When a C atom (bonded to 3 H and O) of intact adsorbed SiMe3(OMe) on fluorinated monoclinic HfO2(-111) surface (18.3 F/nm²) (at a coverage of 0.76/nm²) is calculated with PBEsol ΔSCF on r2SCAN+rVV10 geometries (remark: its lab check passed, but had no case like this; the surface is metastable, as it has a lower form; a bond of the surface opens), the E_B(C 1s) (adsorbate-free surface E_vac = 0, calibrated to one experimental line) is 293.29 eV.